Simulation summary

Q: What does r²SCAN+rVV10 give for a surface Hf atom (bonded to 5 O, and to F of the adsorbate; 1.0 Å below the adsorbate-free surface's top heavy atom) beside reacted NF3 (split into NO (with O from the slab, with no bond to the surface) and 3 × F (on Hf)) on bare monoclinic HfO2(-111) (coverage 0.76 per nm²) (remark: other products may be lower)?
A: The shortest Hf–O bond length is 1.99 angstrom, the d_max(Hf–O) is 2.20 angstrom and the Hf(surface)-F(adsorbate) bond distance is 2.13 angstrom.